Calculated properties

1. electron-induced fragmentation of gas-phase TeCl into Cl⁺, a neutral tellurium atom and 2 outgoing electrons: CCSD(T)//ωB97X-D3(BJ) (remark: not checked against measurements) thermodynamic energy threshold E_thr at 0 K 15.46 eV
2. reaction Rh(PH₃)(g) + e⁻ → Rh(g) + PH₃⁺(g) + 2e⁻: PBE0-D3(BJ)//ωB97X-D3(BJ) (remark: not checked against measurements; a ground state's spin is unsure; an atom's spin-orbit lowering may be too small) thermodynamic energy threshold E_thr at 0 K 11.53 eV
3. loss of O⁻ from CrOCl on gas-phase electron attachment to leave neutral CrCl: CCSD(T)//ωB97X-D3(BJ) (remark: not checked against measurements; some of this molecule's thresholds have a large triples correction) thermodynamic energy threshold E_thr at 0 K 3.80 eV
4. dissociative electron attachment to gas-phase La(SiH₃)₃ forming SiH₃⁻ and La(SiH₃)₂: B2GP-PLYP-D3(BJ)//ωB97X-D3(BJ) (remark: not checked against measurements) thermodynamic energy threshold E_thr at 0 K 1.12 eV